Crystal & Case & Functional & Result \\
\hline
an isolated pair of neutral Li and Nb atoms & lowest electronic state found, positive if the Nb end is positive & scalar-relativistic r2SCAN & dipole moment at R = 0.8 Å 2.71 D; dipole moment at R = 0.9 Å 2.64 D; dipole moment at R = 1 Å 2.39 D; dipole moment at R = 1.1 Å 2.04 D; dipole moment at R = 1.2 Å 1.63 D; dipole moment at R = 1.3 Å 1.26 D \\
gaseous RuO4 & - & PBE0-D3(BJ) & dipole moment 0.00 D; highest occupied molecular orbital eigenvalue, ε_HOMO -10.47 eV; computed HOMO–LUMO gap 5.45 eV; ZPVE 35.1 kJ mol⁻¹; standard-state entropy at 298 K 285 J/(mol K); harmonic vibrational frequency of the most intense IR band 1017 cm⁻¹ \\
sodium–zirconium neutral-atom pair in isolation & for the lowest state found, signed by the polarity of the zirconium end & scalar-relativistic r2SCAN & dipole moment at R = 1.8 Å -0.47 D; dipole moment at R = 2 Å -0.76 D; dipole moment at R = 2.2 Å -0.92 D; dipole moment at R = 2.4 Å -1.02 D; dipole moment at R = 2.6 Å -1.12 D; dipole moment at R = 2.8 Å -1.36 D \\
chromium–osmium neutral-atom pair in isolation & for the lowest state found, signed by the polarity of the osmium end & scalar-relativistic r2SCAN & dipole moment at R = 0.3 Å 0.02 D; dipole moment at R = 0.35 Å 0.78 D; dipole moment at R = 0.4 Å -2.20 D; dipole moment at R = 0.45 Å 0.74 D; dipole moment at R = 0.5 Å -1.32 D; dipole moment at R = 0.6 Å -0.33 D \\
oxygen–neon neutral-atom pair in isolation & for the lowest state found, signed by the polarity of the neon end & scalar-relativistic r2SCAN & dipole moment at R = 0.7 Å 4.54 D; dipole moment at R = 0.8 Å 4.11 D; dipole moment at R = 0.9 Å 3.84 D; dipole moment at R = 1 Å 3.57 D; dipole moment at R = 1.1 Å 3.25 D; dipole moment at R = 1.2 Å 2.88 D \\
chlorine–lead neutral-atom pair in isolation & for the lowest state found, signed by the polarity of the lead end & scalar-relativistic r2SCAN & dipole moment at R = 0.7 Å -0.78 D; dipole moment at R = 0.8 Å 0.23 D; dipole moment at R = 0.9 Å 0.09 D; dipole moment at R = 1 Å -0.44 D; dipole moment at R = 1.1 Å -1.07 D; dipole moment at R = 1.2 Å -1.63 D \\
gaseous W(O)H & name: hydridooxotungsten & ωB97M-V without VV10//ωB97X-D3(BJ) & dipole moment 2.65 D \\
gaseous Ru(cyclo[C(C(CH3)2)CHCHC(CH3)CHCH])(tmm) & tmm: trimethylenemethane & ωB97X-D3(BJ) & dipole moment 2.05 D \\
gaseous AlFI2 & - & PBE0-D3(BJ) & electric dipole moment 1.01 D; orbital energy of the HOMO, ε_HOMO -8.03 eV; computed HOMO-LUMO gap 6.23 eV; zero-point vibrational energy 11.9 kJ mol⁻¹; Sm° (T = 298 K) 349 J/(mol K) \\
krypton–hafnium neutral-atom pair in isolation & for the lowest state found, signed by the polarity of the hafnium end & scalar-relativistic r2SCAN & dipole moment at R = 0.35 Å -0.37 D; dipole moment at R = 0.4 Å 2.06 D; dipole moment at R = 0.45 Å 2.07 D; dipole moment at R = 0.5 Å -1.48 D; dipole moment at R = 0.6 Å -4.27 D; dipole moment at R = 0.7 Å -4.19 D \\
an isolated pair of neutral Si and Y atoms & lowest electronic state found, positive if the Y end is positive & scalar-relativistic r2SCAN & dipole moment at R = 1.8 Å 2.50 D; dipole moment at R = 2 Å 4.41 D; dipole moment at R = 2.2 Å 5.59 D \\
gaseous Sb(OH)3 & - & PBE0-D3(BJ) & dipole moment 1.77 D; highest occupied molecular orbital eigenvalue, ε_HOMO -8.13 eV; computed HOMO–LUMO gap 7.11 eV; ZPVE 103.8 kJ mol⁻¹; standard-state entropy at 298 K 347 J/(mol K); harmonic vibrational frequency of the most intense IR band 624 cm⁻¹ \\
gaseous ReMe4 & name: tetramethylrhenium & ωB97M-V without VV10//ωB97X-D3(BJ) & dipole moment 0.00 D \\
sulfur–chlorine neutral-atom pair in isolation & for the lowest state found, signed by the polarity of the chlorine end & scalar-relativistic r2SCAN & dipole moment at R = 0.45 Å 0.22 D; dipole moment at R = 0.5 Å 0.22 D; dipole moment at R = 0.6 Å 0.31 D; dipole moment at R = 0.7 Å 1.18 D; dipole moment at R = 0.8 Å 1.08 D; dipole moment at R = 0.9 Å 1.06 D \\